DFT results

According to DD-PBE0 on HSE06 geometries, Mn at an interstitial site in c-silicon (charge +1, spin 2, about C3v symmetry, nucleus: Mn with 10 Si at 2.40 to 2.78 Å, part of the defect and with the most spin) has a spin-up minus spin-down electron count in the atom's Voronoi cell of 3.430 electrons.
At the PBEsol on HSE06 geometries level, a F–C defect pair (F_i–C_i) in 4H-silicon carbide (space group P63mc) (4H polytype, charge -2, spin 1/2, about Cs symmetry, nucleus: Si with 5 C at 1.90 to 1.93 Å, 1.93 Å from the atom with the most spin) shows a spin-up minus spin-down electron count in the atom's Voronoi cell of 0.063 electrons.